Calculated properties

| Crystal | System | Method | Remark | Piezoelectric constant e31 [C/m²] | Piezoelectric constant e32 [C/m²] | Piezoelectric constant e15 [C/m²] | Piezoelectric constant e24 [C/m²] |
|---|---|---|---|---|---|---|---|
| Hf0.5Zr0.5O2 doped with 12.5% W (cation-site basis) in the polar orthorhombic Pca2_1 phase, with 6.25% cation vacancies (cation-site basis) as charge compensation | at zero stress, single quasirandom Zr14Hf12W4O64 supercell without domain walls, tensor axes: 1 long axis, 3 along P (P = 0 in fluorite) | r2SCAN | not checked against measurements; the polar phase is strongly distorted | -1.94 | -0.99 | -0.38 | 0.13 |